We ran optB88-vdW on a neutral La vacancy (next to 16 Al) in La₂AuAl₇ in P4mm (40 atoms per supercell) and found that its density of states within about 0.4 eV of the Fermi energy is 0.344 states/eV per atom.